{"compound": "tetragonal MnNi₂Ga₃", "space_group": "P4/mmm", "method": "PBEsol+DMFT", "remark": "not the ground state", "largest lasting moment of a d shell in the paramagnet [μB]": 2.880, "largest instantaneous moment of a d shell [μB]": 3.207}
{"compound": "tetragonal MnCu₃Al₂", "space_group": "P4/mmm", "system": "on the lattice of MnRu3Al2", "method": "PBEsol+DMFT", "largest lasting moment of a d shell in the paramagnet [μB]": 3.468, "largest instantaneous moment of a d shell [μB]": 3.616}
{"compound": "cubic MnGa₄", "space_group": "Im-3m", "system": "+3% shear strain between [110] and [001]", "method": "PBEsol+DMFT", "remark": "not the ground state", "largest lasting moment of a d shell in the paramagnet [μB]": 0.679, "largest instantaneous moment of a d shell [μB]": 2.004, "mass enhancement of the quasiparticles": 1.707}
{"compound": "triclinic C₁₄H₆Mn₂O₆", "space_group": "P-1", "method": "PBEsol+DMFT", "largest lasting moment of a d shell in the paramagnet [μB]": 0.057, "largest instantaneous moment of a d shell [μB]": 1.642}